DFT results

| crystal | case | method | remark | shortest adsorbate–surface F–Ti distance [Å] | length of the longest bond from fluorine to surface titanium [Å] | Δz above the uppermost heavy atom of the adsorbate-free surface [Å] |
|---|---|---|---|---|---|---|
| OH-terminated anatase TiO$_2$(001) (4.7 terminal OH nm⁻²) | F atom (bonded to 2 Ti of the surface) of reacted HF (split into F (on Ti) and H (on O)), adsorbate coverage of 0.78 per nm² | r2SCAN+rVV10 | the real surface's full reconstruction is left out; other products may be lower | 2.00 | 2.26 | -1.7 |